A Ga atom (bonded to 5 O; 3.98 Å from the defect) at interstitial H (charge +1; as a hydroxyl; nearest metals Ga at 2.5 Å, In at 2.7 Å, Ga at 2.8 Å, In at 3.1 Å and Ga at 3.2 Å) in amorphous In-Ga-Zn-O (In:Ga:Zn = 1:4:1) was studied in r2SCAN meta-GGA (remark: such values missed their lab check; a learned potential made the glass), where its C_Q(⁷¹Ga) equals -19.2 MHz and its electric-field-gradient (EFG) asymmetry η equals 0.47. A C atom (bonded to 3 H and C) of intact adsorbed EtOH on adsorbate-free Ir (111) facet (areal coverage of 0.98 per square nanometer) was studied in r2SCAN ΔSCF on r2SCAN+rVV10 geometries, where its carbon 1s electron binding energy below the Fermi level after calibration against a single experimental peak equals 284.37 eV. wurtzite Al0.67Sc0.33N with Ga on 8.33% of the cation sites ((0001) film at -2% biaxial strain, one quasi-random Al28Sc16Ga4N48 cell, uniform polarization reversal through the layered hexagonal structure) was studied in DFT-LDA (remark: not checked against measurements), where its ferroelectric switching barrier equals 347.0 meV per formula unit and its ΔE(reversed − initial), same dopant site occupancy equals 1.5 meV per formula unit. adsorbed WO((CH₃)₃CN) on W(110) was studied in optB88-vdW//rev-vdW-DF2 (remark: the same calculation in rev-vdW-DF2 missed its lab check), where its energy of formation from W(s), CH₄(g), NH₃(g), H₂O(g) and H₂(g) equals 0.21 eV. Within DFT (PBEsol), wurtzite GaN with Ca on 8.33% of the cation sites and Ti on 8.33% of the cation sites ((0001) film at +2% biaxial strain, one quasi-random Ga40Ca4Ti4N48 cell) (remark: the same calculation in r2SCAN+rVV10 missed its lab check) is found to have an ε_xx^∞ (x ⊥ c) of 6.46 and an ε_∞,∥ of 6.65. Within ωB97M-V//ωB97X-D3(BJ), the gas-phase dissociation HNEtMe⁺ → CH2NHMe + CH3⁺ (parent molecule: ethylmethylamine) (remark: not checked against measurements) is found to have an energy of dissociation at 0 K of 5.12 eV. an antiparallel WS₂-on-MoS₂ heterobilayer with AbA BaB stacking (bottom-to-top site notation, anions capitalized, strained to a shared in-plane lattice, under an external field D/ε0 along the layer normal, positive from bottom to top, ions frozen) was studied in HSE06 on r2SCAN+rVV10 geometries (remark: not checked against measurements), where its calculated E_g at -2 V/nm equals 1.771 eV, its calculated E_g at 0 V/nm equals 1.634 eV and its calculated E_g at 2 V/nm equals 1.464 eV. The band of the Al-O stretch of OH bonded to two Al (mixed with the motion of the slab's own bonds; one mode per cell) at the reacting site after the step O-H* + SiMe2(NMe2)2 → O-SiMe2(NMe2)* + HNMe2 on hydroxylated (0001) surface of α-Al₂O₃ at a bridging OH coverage of 15.3 nm⁻² (cell area 1.4 nm²) was studied in DFT (PBEsol) (remark: not checked against measurements; the product may have lower forms; less sure, as it couples to atoms that were held; rough, from few k-points), where its sum of the two in-plane components of the infrared intensity per cell equals 70 km/mol.